DFT results

At the r2SCAN level, NbMo2 (Fmmm, #69) shows a bulk modulus K of 238 GPa.
According to r2SCAN, YZr2N3 (I4/mmm, #139) has a bulk modulus K of 226 GPa.
At the r2SCAN level, HfFe31Pd32 (I4/mmm, #139) shows a bulk modulus K of 177 GPa.
According to r²SCAN+rVV10, NaGaCl4 (P212121) has a bulk modulus K of 17 GPa.
According to r2SCAN, SrHgGe (P63mc, #186) has a bulk modulus K of 44 GPa.
According to r²SCAN+rVV10, La5Te4I (R-3m, #166) has a bulk modulus K of 58 GPa.
At the r²SCAN+U level, Sr2Mn2O5 (Pbam, #55) shows a bulk modulus K of 121 GPa.
According to r2SCAN, MoCoP (Pnma, #62) has a bulk modulus K of 265 GPa.